DFT results

formula & symmetry & theory & B$_0$ [GPa] \\
\hline
Ge$_2$ON$_2$ & Cmc2$_1$ & r²SCAN & 85 \\